Simulation summary

Compound, Space group, Case, Theory, Remark, "Maximum saddle-point energy along the path, referenced to the guest atom on a substitutional site [eV]"
Ta, #136, Zn interstitial migration, PBEsol on r2SCAN geometries, the same calculation in r2SCAN missed its lab check, 3.75
W, #223, Pd interstitial migration, optB86b-vdW on r2SCAN geometries, the same calculation in r2SCAN missed its lab check, 7.08
Zr, #194, Cr interstitial migration, RPBE on r2SCAN geometries, the same calculation in r2SCAN missed its lab check, 1.23